Calculated properties

Within r²SCAN, the (100) cubic double perovskite strontium chromium rhenium oxide surface (CrReO4 termination above Sr2O2 and, on the other side, Sr2O2 termination above CrReO4) is found to have a mean surface energy of 1.39 J/m² and a mean tensile surface stress averaged over directions of 2.7 N/m.

Within r2SCAN+rVV10, the (010) Ca5Ga2Sb6 surface (Pbam, #55) (Sb termination above Sb and Ca and, on the other side, Sb termination above Ga) is found to have a mean surface energy of 0.78 J/m² and a mean tensile surface stress averaged over directions of 0.4 N/m.